When a 2D sheet of GaInSeTe (bilayer, 180° twist, Se on top of Te) is calculated with PBE+D3(BJ) (remark: doubtful), the ionization potential (IP) is 4.6 eV.
We ran PBEsol on PbSnSi4Ge6 in No. 25 ((1+1) SL) and found that its D_calc is 5.075 g/cc, its average nearest-neighbor distance ⟨dNN⟩ is 2.442 Å, its a-axis lattice constant is 4.058 Å, its b-axis lattice constant is 12.20 Å, its unit-cell edge length c is 5.777 Å and its average bond length from Sn to its 4 closest atoms is 2.625 Å.
When Ag2SrEuAs2 in No. 164 is calculated with PBEsol, the mean atomic volume is 23 A^3/atom.
We ran vdW-DF-cx on TiCl4 in P2/c (remark: doubtful: it includes the strain energy of another functional's geometry) and found that its enthalpy of formation is -1.7 eV per atom.
We ran LDA on CoMoTa2 in No. 225 (remark: doubtful: it includes the strain energy of another functional's geometry) and found that its enthalpy of formation is -0.1 eV per atom.
When a 2D sheet of BeSiCS (two monolayers in the same orientation, sulfur above beryllium) is calculated with PBEsol+D3(BJ) (remark: doubtful), the ionization potential (IP) is 4.6 eV.
When ordered TaSe1.75S0.25 in No. 8 is calculated with PBE+D3(BJ), the D_calc is 8.548 g/cc, the average nearest-neighbor distance ⟨dNN⟩ is 2.559 Å, the a-axis lattice constant is 25.92 Å, the b-axis lattice constant is 3.406 Å, the unit-cell edge length c is 5.914 Å and the angle between the a and c axes of the conventional cell is 103.1 deg.
We ran HSE03 on a 2D sheet of SbNbC2 and found that its calculated lowest direct bandgap is 2.048 eV.
When FeNi2 in P-6m2 is calculated with r2SCAN, the electronic density of states near the Fermi level (within about 0.4 eV) is 0.881 states/eV per atom, the degree of spin polarisation around EF is -68.19 % and the largest local magnetic moment (spin contribution) is 2.788 Bohr magnetons.
We ran PBEsol on GaAlInN2Sb in No. 8 ((2+2) SL) and found that its mean atomic volume is 17 A^3/atom.
We ran PET-OMAD-S (machine-learned potential) on Ta2PSbS2 in No. 8 and found that its mean atomic volume is 19 A^3/atom.
We ran optB88-vdW on YGe2 in No. 191 (remark: doubtful: it includes the strain energy of another functional's geometry) and found that its enthalpy of formation is -0.5 eV per atom.
When ZrHfN in No. 65 ((1+1) SL) is calculated with SevenNet-l3i5 (machine-learned potential), the enthalpy of formation is -1.3 eV per atom.
When CuNiCo2 in No. 10 is calculated with PBEsol, the net spin moment is 0.9 μB/atom.
We ran r2SCAN on MoTaN2 in No. 187 and found that its calculated bandgap energy is 0.0 eV.
When PdPtTe2Se2 in No. 10 ((1+1) SL) is calculated with PBE+D3(BJ), the mean atomic volume is 22 A^3/atom.
We ran PET-MAD-S 1.6 (machine-learned potential) on Ta2SnPbS4 in P-3m1 (1 + 1 superlattice) and found that its K0 is 68 GPa.
We ran PBEsol on ZrHfSO in No. 187 ((2+2) SL) and found that its enthalpy of formation is -2.0 eV per atom.
We ran AM05 on YScIn in P3m1 (2 + 2 superlattice) (remark: doubtful) and found that its electronic density of states near the Fermi level (within about 0.4 eV) is 1.119 states/eV per atom.
When a 2D sheet of HfSeTe (bilayer, 180° twist, Te on top of Se) is calculated with PBE+rVV10L (remark: doubtful), the work function φ is 4.9 eV.
When IrPd in No. 187 ((1+1) SL) is calculated with PBE, the D_calc is 16.68 g/cc, the average nearest-neighbor distance ⟨dNN⟩ is 2.745 Å, the a-axis lattice constant is 2.745 Å, the unit-cell edge length c is 4.558 Å, the average bond length from Ir to its 12 closest atoms is 2.760 Å and the average bond length from Pd to its 12 closest atoms is 2.760 Å.
When GaAlAsP in Pm (1 + 1 superlattice) is calculated with GW (G0W0@PBE), the calculated bandgap energy is 2.0 eV.
We ran GFN1-xTB (tight binding) on Mo2S3Se in P3m1 (remark: doubtful: it relaxed to a cell whose proportions differ from the given one's by over 8%) and found that its mean atomic volume is 18 A^3/atom.
We ran PBE+D3(BJ) on a 2D sheet of InS (indium(II) sulfide) (two monolayers in the same orientation, sulfur above indium) and found that its interlayer binding energy Eb of the two sheets is 0.286 J/m².